{"compound": "amorphous InGaZnO₄ quenched at 270 K/ps", "system": "O atom (bonded to 1 In, 2 Ga and 1 Zn; 3.21 Å from the defect) at an O vacancy (charge 0; the missing O was bonded to 1 In and 2 Zn; nearest metals Zn at 1.4 Å, In at 1.7 Å, Zn at 1.8 Å, In at 3.2 Å and Zn at 3.5 Å)", "method": "DFT (r2SCAN)", "remark": "not checked against measurements; a learned potential made the glass; the structure isn't a minimum in HSE06; with the core hole its sign may differ", "initial-state ΔBE(O 1s) vs. the O mean in the defect-free film [eV]": -0.04, "initial-state oxygen 1s core-electron binding energy minus that of the same atom without the defect [eV]": -0.06}
{"compound": "gaseous W(C6H6)(CO)3⁻", "system": "doublet, anion of: (benzene)tricarbonyltungsten", "method": "ωB97X-D3(BJ)", "zero-point energy correction [eV]": 3.372}